Compound & Space group & System & Theory & Result \\
\hline
Ba2LaNb0.5Bi0.5O6 & No. 12 & random mixed crystal & r²SCAN & average Nb–O nearest-neighbor distance 2.01 Å; average Bi–O nearest-neighbor distance 2.10 Å \\
Ir0.254Cu0.746 & No. 225 & random mixed crystal & r²SCAN & mean separation between nearest-neighbor iridium atoms 2.60 Å; average Ir–Cu nearest-neighbor distance 2.62 Å; mean separation between nearest-neighbor copper atoms 2.58 Å \\
CuGa(Te0.75Se0.25)2 & No. 122 & random mixed crystal & r2SCAN+rVV10 & average Cu–Te nearest-neighbor distance 2.55 Å; average Cu–Se nearest-neighbor distance 2.42 Å; average Ga–Te nearest-neighbor distance 2.62 Å; average Ga–Se nearest-neighbor distance 2.47 Å \\
Cu0.625Ag0.375AlTe2 & No. 122 & random mixed crystal & r2SCAN+rVV10 & average Cu–Te nearest-neighbor distance 2.58 Å; average Ag–Te nearest-neighbor distance 2.75 Å \\